Simulation summary

| Formula | Symmetry | Method | Result |
|---|---|---|---|
| rhombohedral GaMo4S8 | - | DFT (r2SCAN) | average Bader volume of Ga 12.6 Å^3; average Bader volume of Mo 12.8 Å^3; average Bader volume of S 21.3 Å^3 |
| tetragonal Au2BaSr | P4/mmm | DFT (r2SCAN) | average Bader volume of Ba 27.2 Å^3; average Bader volume of Sr 19.6 Å^3; average Bader volume of Au 35.8 Å^3 |
| trigonal Br5Li4Tl | P3m1 | r²SCAN+rVV10 | average Bader volume of Li 3.9 Å^3; average Bader volume of Tl 36.7 Å^3; average Bader volume of Br 44.5 Å^3 |
| hexagonal SSi3Zr5 | P63/mcm | DFT (r2SCAN) | average Bader volume of Zr 14.9 Å^3; average Bader volume of Si 23.9 Å^3; average Bader volume of S 18.1 Å^3 |
| orthorhombic GeOsTi | Ima2 | DFT (r2SCAN) | average Bader volume of Ti 9.8 Å^3; average Bader volume of Os 19.6 Å^3; average Bader volume of Ge 15.5 Å^3 |
| tetragonal Al4FeRh3 | P4/mmm | DFT (r2SCAN) | average Bader volume of Fe 18.0 Å^3; average Bader volume of Rh 21.3 Å^3; average Bader volume of Al 5.4 Å^3 |
| orthorhombic Al9Pt4Y11 | Cmmm | DFT (r2SCAN) | average Bader volume of Y 16.7 Å^3; average Bader volume of Pt 29.6 Å^3; average Bader volume of Al 26.8 Å^3 |
| orthorhombic Mg5Pd2Zn5 | Immm | DFT (r2SCAN) | average Bader volume of Mg 6.9 Å^3; average Bader volume of Pd 28.3 Å^3; average Bader volume of Zn 23.2 Å^3 |
| tetragonal AgRh2Si | P4/mmm | DFT (r2SCAN) | average Bader volume of Rh 15.8 Å^3; average Bader volume of Ag 16.1 Å^3; average Bader volume of Si 8.5 Å^3 |
| La2NiO4 | P42/ncm | r²SCAN+U | average Bader volume of La 18.2 Å^3; average Bader volume of Ni 8.1 Å^3; average Bader volume of O 12.8 Å^3 |
| tetragonal CoSiTb | P4/nmm | DFT (r2SCAN) | average Bader volume of Tb 18.4 Å^3; average Bader volume of Co 13.5 Å^3; average Bader volume of Si 20.9 Å^3 |
| hexagonal MoN | P63/mmc | DFT (r2SCAN) | average Bader volume of Mo 11.0 Å^3; average Bader volume of N 9.0 Å^3 |
| monoclinic LaMgO6SrTa | Pc | DFT (r2SCAN) | average Bader volume of Sr 15.7 Å^3; average Bader volume of La 17.9 Å^3; average Bader volume of Mg 4.5 Å^3; average Bader volume of Ta 8.8 Å^3; average Bader volume of O 13.4 Å^3 |
| tetragonal CuMg30O32Ti | P4/mmm | r²SCAN+U | average Bader volume of Cu 10.6 Å^3; average Bader volume of Mg 4.5 Å^3; average Bader volume of Ti 7.8 Å^3; average Bader volume of O 14.0 Å^3 |
| tetragonal CGaHfSc2 | P4/mmm | DFT (r2SCAN) | average Bader volume of Sc 11.4 Å^3; average Bader volume of Hf 16.9 Å^3; average Bader volume of Ga 32.2 Å^3; average Bader volume of C 15.8 Å^3 |
| trigonal CCrGaTi | P-3m1 | DFT (r2SCAN) | average Bader volume of Ti 9.6 Å^3; average Bader volume of Cr 10.0 Å^3; average Bader volume of Ga 20.3 Å^3; average Bader volume of C 11.6 Å^3 |
| rhombohedral AgBr6Nb | R-3 | r²SCAN+rVV10 | average Bader volume of Ag 19.4 Å^3; average Bader volume of Nb 12.3 Å^3; average Bader volume of Br 32.1 Å^3 |
| rhombohedral Br12FeSc7 | R-3 | r²SCAN+rVV10 | average Bader volume of Fe 27.2 Å^3; average Bader volume of Sc 11.6 Å^3; average Bader volume of Br 34.5 Å^3 |
| tetragonal Mg2Pd9Sb | P4/mmm | DFT (r2SCAN) | average Bader volume of Mg 5.4 Å^3; average Bader volume of Pd 17.7 Å^3; average Bader volume of Sb 16.6 Å^3 |
| hexagonal Br3I3Zr2 | P-62m | r²SCAN+rVV10 | average Bader volume of Zr 14.6 Å^3; average Bader volume of I 45.5 Å^3; average Bader volume of Br 38.2 Å^3 |
| triclinic C17H13NO3 | P-1 | r²SCAN+rVV10 | average Bader volume of C 9.4 Å^3; average Bader volume of H 6.4 Å^3; average Bader volume of O 17.0 Å^3; average Bader volume of N 11.4 Å^3 |
| triclinic Am4Mn3NiO12 | P-1 | r²SCAN+U | average Bader volume of Ni 8.2 Å^3; average Bader volume of Mn 7.1 Å^3; average Bader volume of Am 16.6 Å^3; average Bader volume of O 11.2 Å^3 |
| rhombohedral Ca2O12Ra3SrW2 | R3 | DFT (r2SCAN) | average Bader volume of Ra 25.3 Å^3; average Bader volume of Sr 17.9 Å^3; average Bader volume of Ca 11.0 Å^3; average Bader volume of W 8.5 Å^3; average Bader volume of O 14.0 Å^3 |
| NaSmTe2 | R-3m | r²SCAN+rVV10 | average Bader volume of Na 10.1 Å^3; average Bader volume of Sm 19.9 Å^3; average Bader volume of Te 49.2 Å^3 |